First-principles data

According to r²SCAN, hexagonal HfB2 has a D(E) averaged from about 0.4 eV below to about 0.4 eV above E_F of 0.095 states/eV per atom.
According to SCAN, Si5C in P-6m2 has a D(E) averaged from about 0.4 eV below to about 0.4 eV above E_F of 0.104 states/eV per atom.
At the GGA-PBEsol level, Fe6Co2NiPd3 in C2/m shows a D(E) averaged from about 0.4 eV below to about 0.4 eV above E_F of 0.919 states/eV per atom, a near-E_F spin polarization of -47.51 %, a VRH shear modulus G of 83.06 GPa, a Hill Young's modulus E_H of 219.9 GPa, a highest zone-center phonon frequency of the computed cell of 310.3 cm^-1 and a max. atomic spin moment m_s of 2.734 μ_B.
At the GGA-PBEsol level, Cr3WSb8 in P422 (-3.6% (110) biaxial strain, out-of-plane dimension fixed) shows a D(E) averaged from about 0.4 eV below to about 0.4 eV above E_F of 0.735 states/eV per atom, a near-E_F spin polarization of 13.33 %, a max. atomic spin moment m_s of 1.877 μ_B, a total energy per atom referenced to zero strain of 39.62 meV/atom and a mean in-plane normal stress in the tension-positive convention of -8.909 GPa.
At the GGA-PBEsol level, NiPd4Bi in C2/m shows a D(E) averaged from about 0.4 eV below to about 0.4 eV above E_F of 0.996 states/eV per atom and a highest zone-center phonon frequency of the computed cell of 210.9 cm^-1.
According to HSE, Ag2PdPt5 in Amm2 has a D(E) averaged from about 0.4 eV below to about 0.4 eV above E_F of 0.699 states/eV per atom, a highest zone-center phonon frequency of the computed cell of 207.9 cm^-1 and a mixing enthalpy with respect to Amm2 Ag3Pt5 and Amm2 Pd3Pt5 of -8.488 meV/atom.
According to r²SCAN, TaVN2 in P321 has a D(E) averaged from about 0.4 eV below to about 0.4 eV above E_F of 0.266 states/eV per atom.
According to MS0, Hf2N in P42/mnm has a D(E) averaged from about 0.4 eV below to about 0.4 eV above E_F of 0.410 states/eV per atom.
At the r²SCAN level, SrNiAuZn2 in Cmcm shows a D(E) averaged from about 0.4 eV below to about 0.4 eV above E_F of 0.498 states/eV per atom and a highest zone-center phonon frequency of the computed cell of 219.7 cm^-1.
At the GGA-PBEsol level, Sc3Zr3Ru3Cu2Pt in Imm2 shows a D(E) averaged from about 0.4 eV below to about 0.4 eV above E_F of 0.663 states/eV per atom, a VRH shear modulus G of 44.66 GPa, a Hill Young's modulus E_H of 122.2 GPa, a highest zone-center phonon frequency of the computed cell of 268.0 cm^-1, a mixing enthalpy with respect to F-43m ScZrRuPt and F-43m ScZrRuCu of -5.008 meV/atom and a ν_H of 0.368.
At the HSEsol level, ordered Zr2Se0.5S0.5 in C2/m shows a D(E) averaged from about 0.4 eV below to about 0.4 eV above E_F of 0.380 states/eV per atom and a mixing enthalpy with respect to P63/mmc Zr2S and P63/mmc Zr2Se of 10.62 meV/atom.
According to GGA-PBEsol, LaScN2 in Cmmm (same cell size and shape as YScN2) has a D(E) averaged from about 0.4 eV below to about 0.4 eV above E_F of 0.198 states/eV per atom.
At the GGA-PBEsol level, NiAu2Ag in Cm shows a D(E) averaged from about 0.4 eV below to about 0.4 eV above E_F of 0.853 states/eV per atom, a VRH shear modulus G of 36.77 GPa, a Hill Young's modulus E_H of 102.7 GPa, a highest zone-center phonon frequency of the computed cell of 208.1 cm^-1, a ν_H of 0.397 and a longitudinal wave speed c_L in a polycrystal of 3.764 km s⁻¹.
According to optB86b-vdW, NbZr5C6 in P-3m1 (same cell size and shape as NbTi5C6) has a D(E) averaged from about 0.4 eV below to about 0.4 eV above E_F of 0.205 states/eV per atom.
According to optB86b-vdW, Ge13C in I-4m2 (+2% biaxial strain in the (001) plane) has a D(E) averaged from about 0.4 eV below to about 0.4 eV above E_F of 0.107 states/eV per atom.
At the r²SCAN level, Ga3AlN2SbP in Cm shows a D(E) averaged from about 0.4 eV below to about 0.4 eV above E_F of 0.197 states/eV per atom and a highest zone-center phonon frequency of the computed cell of 625.6 cm^-1.